First-principles data

| Formula | Symmetry | System | Method | Remark | Result | lab value |
|---|---|---|---|---|---|---|
| In2AlBAs4 | Amm2 | at 1 GPa | r²SCAN | - | softest optical mode frequency at q = 0 (negative if unstable) 46.49 cm⁻¹ | - |
| BaSi2 | P4332 | +2% biaxial strain in the (111) plane, other dimensions held | r²SCAN | - | softest optical mode frequency at q = 0 (negative if unstable) 53.36 cm⁻¹ | - |
| MnFePdGa | F-43m | - | r²SCAN | doubtful | softest optical mode frequency at q = 0 (negative if unstable) 170.0 cm⁻¹ | - |
| Ca2AlBiO6 | I4/m | - | PBEsol | - | softest optical mode frequency at q = 0 (negative if unstable) -157.2 cm⁻¹; mean high-frequency relative permittivity 4.894; n_avg (long-wavelength limit, mean over directions) 2.212 | - |
| aluminium monoxycarbide (Al2CO) | P-4m2 | - | PET-OMAD-S (machine-learned potential) | - | softest optical mode frequency at q = 0 (negative if unstable) 308.0 cm⁻¹ | - |
| TaNbW10 | P-1 | - | PBEsol | - | softest optical mode frequency at q = 0 (negative if unstable) 134.4 cm⁻¹ | - |
| In2O3 | C2/m | - | r²SCAN | - | softest optical mode frequency at q = 0 (negative if unstable) 46.03 cm⁻¹; mean high-frequency relative permittivity 4.491; n_avg (long-wavelength limit, mean over directions) 2.119 | In2O3 (Ia-3): electronic permittivity = 4.08 (single crystal); In2O3 (cubic, Tl2O3 type, Ia-3): refractive index = 2.08 (at 589.3 nm) |
| Cd3Be2SSe4 | R3m | - | PBEsol | - | softest optical mode frequency at q = 0 (negative if unstable) 24.04 cm⁻¹ | - |
| Ruddlesden-Popper Ba2ZrO4 | - | - | r²SCAN | - | softest optical mode frequency at q = 0 (negative if unstable) 82.55 cm⁻¹; mean high-frequency relative permittivity 4.152; n_avg (long-wavelength limit, mean over directions) 2.038; birefringence Δn (n_e − n_o) 0.033 | - |
| ordered In0.2Al0.8As0.4Sb0.6 | Cm | - | PBEsol | - | softest optical mode frequency at q = 0 (negative if unstable) 39.91 cm⁻¹ | - |
| Pt3MoSe2Te6 | P3m1 | - | rVV10 | - | softest optical mode frequency at q = 0 (negative if unstable) 11.75 cm⁻¹ | - |
| SnZrCl6 | R-3 | - | PET-OMAD-S (machine-learned potential) | - | softest optical mode frequency at q = 0 (negative if unstable) 51.36 cm⁻¹ | - |
| Mg3ZnO4 | Pmmm | -2.4% biaxial strain in the (001) plane | PBEsol | - | softest optical mode frequency at q = 0 (negative if unstable) 151.4 cm⁻¹; orientation-averaged phonon thermal conductivity at 300 K 23.64 W/m·K; direction-averaged lattice contribution to the thermal conductivity at 300 K with every element isotopically pure 24.70 W/m·K | - |
| VCu | P4/mmm | on the lattice of VPt | r²SCAN | - | softest optical mode frequency at q = 0 (negative if unstable) 176.4 cm⁻¹ | - |
| In2GeS | R-3m | cell parameters taken from In2SiS | PET-MAD-S 1.6 (machine-learned potential) | - | softest optical mode frequency at q = 0 (negative if unstable) 84.17 cm⁻¹ | - |
| MgAgAlTe3 | Cm | - | HSE06 | - | softest optical mode frequency at q = 0 (negative if unstable) 36.36 cm⁻¹ | - |
| PtAg3 | Pm-3m | +2% isotropic strain within the (111) plane | HSE12s | - | softest optical mode frequency at q = 0 (negative if unstable) 99.62 cm⁻¹ | - |
| Zr4C5 | I4/m | cell parameters taken from Ti4C5 | MACE-MPA-0 (machine-learned potential) | - | softest optical mode frequency at q = 0 (negative if unstable) -156.6 cm⁻¹ | - |
| baddeleyite-type titanium(IV) oxide | - | +1.5% isotropic strain within the (001) plane | PBEsol | - | softest optical mode frequency at q = 0 (negative if unstable) 139.3 cm⁻¹ | - |
| Zn2Al2S2Se3 | P-3m1 | - | LDA | - | softest optical mode frequency at q = 0 (negative if unstable) -49.26 cm⁻¹ | - |
| 1T-hafnium(IV) selenide | P-3m1 | P = 1 GPa | LDA | - | softest optical mode frequency at q = 0 (negative if unstable) 107.7 cm⁻¹ | - |
| GaB4As4Sb | Imm2 | on the lattice of GaB4P4Sb | r²SCAN | - | softest optical mode frequency at q = 0 (negative if unstable) 74.43 cm⁻¹ | - |
| NaAgGa2Te4 | I-4 | -0.75% isotropic strain within the (001) plane | HSE06 | - | softest optical mode frequency at q = 0 (negative if unstable) 28.83 cm⁻¹ | - |
| K2CoF2Br2 | C2/m | +2% isotropic strain within the (001) plane | PBEsol | - | softest optical mode frequency at q = 0 (negative if unstable) 61.38 cm⁻¹ | - |